Simulation summary

- CrSeBr (space group Pmmn): r2SCAN+rVV10 conduction-band density of states effective mass 2.12 mₑ, lightest principal electron mass 0.22 mₑ, largest principal value of the conduction-band effective mass tensor 11.59 mₑ, CB to CB+1 separation ΔE at the CBM k-point 0.21 eV, m*_DOS,h 0.73 mₑ, minimum eigenvalue of the hole effective-mass tensor 0.08 mₑ
- monoclinic RbZrCl5 (space group No. 12): r2SCAN+rVV10 average volume per atom 27.7 A^3/atom